| formula | space group | method | heat of formation [eV/atom] |
|---|---|---|---|
| RhCu | P-6m2 | DFT-PBEsol | 0.11 |